Computed values

* bare Ru(10-10), reaction Ru(EtCp)2 → C14H17Ru* + H* (by C-H scission; Ru(EtCp)2 = bis(ethylcyclopentadienyl)ruthenium) at a full inhibitor layer of aniline (bound by aniline → C6H6N* + ½ H2; 3.3 per nm²), less one molecule per cell,, 0.92 nm² cell, gas at 10 Pa: transition-state theory on rev-vdW-DF2//r²SCAN+rVV10 (remark: not checked against measurements; assumes that the H is carried off; crowded by its periodic images; its electronic state is in doubt; r2SCAN+rVV10's magnetism here may be an artefact; with estimated vibrations) log10 of the net rate per site in s⁻¹, ignoring competing reactions (150 °C) 4.2, log10 of the net rate per site in s⁻¹, ignoring competing reactions (250 °C) 4.1, log10 of the net rate per site in s⁻¹, ignoring competing reactions (350 °C) 4.1
* bare Pt(111) surface, reaction MoCl5 → MoCl4* + Cl* at a full inhibitor layer of pyridine (bound by pyridine → C5H4N* + ½ H2; 4.2 per nm²), less one molecule per cell,, cell footprint 1.67 nm²: rev-vdW-DF2//r²SCAN+rVV10 (remark: not checked against measurements; its electronic state is in doubt; the inhibitors move aside, over an unknown barrier) reaction energy (from the separated reactants to the adsorbed products) -1.73 eV
* amorphous Si3N4 with 4.3 NH2 and 4.3 NH per nm², reaction C11H19O2* + H2O → Hthd + OH* at a full inhibitor layer of 2,2,6,6-tetramethyl-3,5-heptanedione (enol) (bound by Hthd + NH2* → C11H19O2* + NH3; 1.7 per nm²), 1.16 nm² cell: rev-vdW-DF2//r²SCAN+rVV10 (remark: r2SCAN+rVV10 missed its lab check on layers' densities and losses; its edge-sharing tetrahedra may be unusually reactive; one patch of a glass that a learned potential made; the slab has a lower form) transition-state energy (relative to the separated reactants) 0.53 eV, reaction energy (from the separated reactants to the separated products) 0.02 eV
* pristine TiN(100), reaction [C7H8N]* + MoO2Cl2 → Cl* + [C7H8N]MoO2Cl at a full inhibitor layer of p-toluidine (bound by toluidine → C7H8N* + ½ H2; 5.6 per nm²), less one molecule per cell,, 10 Pa gas pressure, 1.78 nm² cell: transition-state theory on r²SCAN+rVV10 (remark: not checked against measurements; from a constrained structure, not a true saddle; the top may be a constrained point on the way into the layer; with estimated vibrations) log10 of the prefactor of the reaction from the adsorbed state in s⁻¹ (400 °C) 10.9, log10 of the rate constant of the reaction from the adsorbed state in s⁻¹ (400 °C) -3.5
* bare Cu(100) surface, reaction Ru(EtCp)2 → C14H17Ru* + H* (by C-H scission; Ru(EtCp)2 = bis(ethylcyclopentadienyl)ruthenium) at a full inhibitor layer of butanethiol (bound by BuSH → C4H9S* + ½ H2; 5.9 per nm²), less one molecule per cell,, 10 Pa gas pressure, 1.01 nm² cell: transition-state theory on rev-vdW-DF2//r²SCAN+rVV10 (remark: not checked against measurements; a higher saddle may lie on the way; crowded by its periodic images; the reference layer relaxed to a lower form; with estimated vibrations) Arrhenius activation energy of the reaction from the adsorbed state (250 °C) 2.36 eV, log10 of the rate constant of the reaction from the adsorbed state in s⁻¹ (250 °C) -9.1
* amorphous WO3 with 4.1 OH per nm² (a model of tungsten's native oxide), carrying the product of O-H* + RuCpEt(CO)2 → O-Ru(C5H5)(CO)2* + C2H6, reaction Ru(C5H5)(CO)2* + H2 → RuH(CO)2* + CpH, cell footprint 1.46 nm²: ωB97M-V//r²SCAN+rVV10 (remark: not checked against measurements; one patch of a glass that a learned potential made; the precursor's own reaction is doubtful) reaction energy (from the separated reactants to the separated products) 1.21 eV
* amorphous SiO<sub>2</sub> with 4.1 OH/nm², reaction O-[C3H9Si]* + TiI4 → O-TiI3* + [C3H9Si]I at a full inhibitor layer of (dimethylamino)trimethylsilane (bound by SiMe3(NMe2) + H* → SiC3H9* + C2H7N; 2.8 per nm²), 10 Pa gas pressure, 1.45 nm² cell: transition-state theory on r²SCAN+rVV10 (remark: not checked against measurements; one patch of a glass that a learned potential made; the slab has a lower form; with estimated vibrations) log10 of the prefactor of the reaction from the adsorbed state in s⁻¹ (400 °C) 11.7, log10 of the rate constant of the reaction from the adsorbed state in s⁻¹ (400 °C) -6.2
* OH-terminated monoclinic HfO<sub>2</sub>(-111) (2.3 terminal and 2.3 bridging OH nm⁻²), MoCl5 adsorbed, 10 Pa gas pressure, 1.31 nm² cell: transition-state theory on optB88-vdW//r²SCAN+rVV10 (remark: not checked against measurements; includes a rearrangement of the surface) log10 of the equilibrium fractional coverage by the intact molecule, ignoring reactions (250 °C) 0.0
* bare Mo(110) surface, reaction [C6H6N]* + MoF6 → F* + [C6H6N]MoF5* at a full inhibitor layer of aniline (bound by aniline → C6H6N* + ½ H2; 2.6 per nm²), cell footprint 1.54 nm²: r²SCAN+rVV10 (remark: not checked against measurements) transition-state energy (relative to the separated reactants) -1.41 eV, reaction energy (from the separated reactants to the adsorbed products) -1.72 eV
* disordered RuO<sub>2</sub> on Ru(0001) with an OH density of 3.8 nm⁻² (ruthenium native-oxide model), reaction Mo(NMe2)4 → C8H23MoN4* + H* (by C-H scission; Mo(NMe2)4 = tetrakis(dimethylamido)molybdenum), cell footprint 1.57 nm²: rev-vdW-DF2//r²SCAN+rVV10 (remark: not checked against measurements; a structure isn't fully relaxed; its electronic state is in doubt; one patch of a glass that a learned potential made) reaction energy (from the separated reactants to the adsorbed products, with the surface annealed) -2.58 eV
* amorphous Ta<sub>2</sub>O<sub>5</sub> surface with an OH density of 4.7 nm⁻² and chemisorbed O-Ru(EtCp)* formed when Ru(EtCp)(dmpd) reacts at O-H* and releases Hdmpd, reaction Ru(EtCp)* + H2 → RuH(EtCp)* + H* (with that H on an atom that held the fragment), 10 Pa gas pressure, 1.27 nm² cell: transition-state theory on rev-vdW-DF2//r²SCAN+rVV10 (remark: not checked against measurements; a bond of the adsorbed molecule is much longer than in the gas; one patch of a glass that a learned potential made; the precursor's own reaction is doubtful; the slab has a lower form) Arrhenius activation energy of the reaction from the adsorbed state (250 °C) 1.14 eV, log10 of the rate constant of the reaction from the adsorbed state in s⁻¹ (250 °C) 2.0, log10 of the forward rate per site in s⁻¹, ignoring the reverse reaction (250 °C) -5.5
* bare W(110) surface, reaction WOCl4 → WOCl3* + Cl* at a full inhibitor layer of aniline (bound by aniline → C6H6N* + ½ H2; 2.7 per nm²), cell footprint 1.48 nm²: optB88-vdW//r²SCAN+rVV10 (remark: not checked against measurements) reaction energy (from the separated reactants to the adsorbed products) -1.84 eV
* bare Ta(110), HfCl4 adsorbed on a full inhibitor layer of aniline (bound by aniline → C6H6N* + ½ H2; 2.4 per nm²), 1.23 nm² cell, gas at 10 Pa: transition-state theory on r²SCAN+rVV10 (remark: not checked against measurements; with estimated vibrations) log10 of the equilibrium fractional coverage by the intact molecule, ignoring reactions (250 °C) -4.8
* bare C54-TiSi2(001), reaction MoCl5 → MoCl4* + Cl* at a full inhibitor layer of ethanol (bound by EtOH → C2H5O* + H*; 5.1 per nm²), 1.57 nm² cell, gas at 10 Pa: transition-state theory on rev-vdW-DF2//r²SCAN+rVV10 (remark: not checked against measurements; from a constrained structure, not a true saddle; the inhibitors move aside, over an unknown barrier; the slab has a lower form; the top may be a constrained point on the way into the layer; with estimated vibrations) log10 of the reverse rate constant in s⁻¹ (400 °C) 4.5
* GaN(0001) with θ(OH) = 0.75 and θ(H<sub>2</sub>O) = 0.25 per top-layer Ga atom, reaction Mo(CO)6 → Mo(CO)5* + CO, cell footprint 1.05 nm²: r²SCAN+rVV10 (remark: the polar slab has an unscreened field; the slab has a lower form) Bader charge of the reacting O atom at the transition state -1.28 e, Bader charge of the reacting Mo atom at the transition state 1.40 e, Bader charge of the reacting C atom at the transition state 1.15 e
* Si(100)-(2×1), with one H on each dimer atom, carrying the product of Si-H* + Ru(EtCp)(dmpd) → Si-Ru(EtCp)* + Hdmpd, reaction Ru(EtCp)* + H2 → RuH* + EtCpH, 10 Pa gas pressure, 1.18 nm² cell: transition-state theory on HSE06-D3(BJ)//r²SCAN+rVV10 (remark: not checked against measurements; other bonds change too; the reference surface relaxed to a lower form; the saddle may be that of another motion) log10 of the reverse rate constant in s⁻¹ (250 °C) 3.7
* clean distorted cubic-phase TaN(100), inhibitor layer of 3-hexyne (bound by hexyne → C6H9* + ½ H2), 1.54 nm² periodic slab, molecular surface concentration 0.6 nm⁻²: r²SCAN+rVV10 (remark: its electronic state is in doubt) fraction of the surface covered by the molecules' van der Waals spheres 0.24, diameter of the widest opening 9.5 Å, mean height of the molecules' top atoms above the surface 3.9 Å
* amorphous Al<sub>2</sub>O<sub>3</sub> slab terminated by 7.2 F per nm², bis(ethylcyclopentadienyl)ruthenium adsorbed on a full inhibitor layer of (dimethylamino)trimethylsilane (bound by SiMe3(NMe2) → SiMe3(NMe2)*; 0.9 per nm²), cell footprint 1.11 nm²: r²SCAN+rVV10 (remark: crowded by its periodic images; one patch of a glass that a learned potential made; the slab has a lower form) shortest distance from the molecule's H to the surface's F 2.26 Å, height of the precursor's Ru above the undisturbed layer's top heavy atom -1.1 Å, net Bader charge of the adsorbed molecule 0.03 e
* pristine NiAl(110), bis(ethylcyclopentadienyl)ruthenium adsorbed, cell footprint 0.92 nm²: transition-state theory on rev-vdW-DF2//r²SCAN+rVV10 (remark: not checked against measurements; crowded by its periodic images) Arrhenius activation energy of molecular desorption (250 °C) 0.78 eV, log10 of the rate constant of molecular desorption in s⁻¹ (150 °C) 7.6, log10 of the rate constant of molecular desorption in s⁻¹ (250 °C) 9.4, log10 of the rate constant of molecular desorption in s⁻¹ (350 °C) 10.6, log10 of the rate constant of molecular desorption in s⁻¹ (450 °C) 11.4
* hydroxylated monoclinic ZrO2(-111), with 4.5 bridging OH per nm², carrying the product of O-H* + Ru(dmpd)2 → O-Ru(dmpd)* + Hdmpd, reaction Ru(dmpd)* + H2 → RuH* + Hdmpd, 10 Pa gas pressure, 1.33 nm² cell: transition-state theory on optB88-vdW//r²SCAN+rVV10 (remark: not checked against measurements; a structure isn't fully relaxed; includes a rearrangement of the surface; the precursor's own reaction is doubtful; the product can fall back, so it assumes a further step that takes 1 s; with estimated vibrations) log10 of the net rate per site in s⁻¹, ignoring competing reactions (150 °C) -13.8, log10 of the net rate per site in s⁻¹, ignoring competing reactions (250 °C) -13.3, log10 of the net rate per site in s⁻¹, ignoring competing reactions (350 °C) -12.9, log10 of the net rate per site in s⁻¹, ignoring competing reactions (450 °C) -12.7
* bare Ir(111) versus methylated amorphous SiO2 (a model of SiOCH), with 2.8 Si-CH3 and 1.4 OH per nm², initial uptake of bis(ethylcyclopentadienyl)ruthenium with no inhibitor, precursor at 10 Pa: transition-state theory on optB88-vdW//r²SCAN+rVV10 (no better than guessing on published processes) (remark: r2SCAN+rVV10 missed its lab check on sticking probabilities; first steps on ideal surfaces, not a film's selectivity; one patch of a glass that a learned potential made; the slab may have a lower form; this approach missed its lab check on selectivity; uptake on Ir(111) may be too high; uptake on SiOCH may be too high) log10 of the uptake rate on Ir(111) over that on SiOCH (250 °C) 14.7, log10 of the uptake rate on Ir(111) over that on SiOCH (350 °C) 12.4
* bare Rh(111) surface, reaction [C4H9S]* + HfCl4 → Cl* + [C4H9S]HfCl3 at a full inhibitor layer of butanethiol (bound by BuSH → C4H9S* + ½ H2; 7.0 per nm²), cell footprint 0.99 nm²: optB88-vdW//r²SCAN+rVV10 (remark: not checked against measurements; an inhibitor lifts off the surface, over an unknown barrier; from a constrained structure, not a true saddle; its electronic state is in doubt; r2SCAN+rVV10's magnetism here may be an artefact) transition-state energy (relative to the separated reactants) 3.16 eV, activation barrier (from the adsorbed state) 3.54 eV